{"formula": "non-crystalline HfAl₂O₅", "case": "one Ar atom, guest stationary in the most stable position of one cell, its centre 0.64 Å from the nearest atom of the empty glass, nearest guest–host pair Ar–Al at 2.63 Å", "xc": "r2SCAN+rVV10", "remark": "a learned potential made the glass; bonds of the glass change", "Bader charge on Ar [e]": -0.04, "max. atomic displ. (host atoms) [angstrom]": 2.78, "strain energy of the glass network [eV]": 0.46, "residual deformation energy of the host after guest removal [eV]": 0.14}
{"formula": "single Ar atom inserted into amorphous Ru₅₀Ta₅₀", "case": "in one cell, at the highest saddle of the easiest endless path, with nearby atoms Ta 2.51, Ta 2.60, Ru 2.66, Ta 2.80, Ru 2.93, Ta 3.19 Å away", "xc": "DFT-r2SCAN", "remark": "a learned potential made the glass", "Bader charge on Ar [e]": -0.26, "est. partial vol. of Ar [Å3]": 23.2, "largest displacement of any host atom (here Ta) [angstrom]": 1.91}
{"formula": "HfN", "sg": "Fm-3m", "case": "interstitial Ar, most stable site, Ar takes a site of N and pushes that atom out, Ar next to 4 N and 6 Hf, host N displaced off the lattice sites", "xc": "DFT-r2SCAN", "Bader charge on Ar [e]": -0.30, "Bader atomic volume of argon [Å3]": 13.6}
{"formula": "non-crystalline Na₂Si₂O₅", "case": "one Ar atom, guest stationary in the most stable position of one cell, its centre 2.35 Å from the nearest atom of the empty glass, nearest guest–host pair Ar–Na at 2.73 Å", "xc": "r2SCAN+rVV10", "remark": "a learned potential made the glass", "Bader charge on Ar [e]": -0.02, "max. atomic displ. (host atoms) [angstrom]": 0.59, "strain energy of the glass network [eV]": 0.22}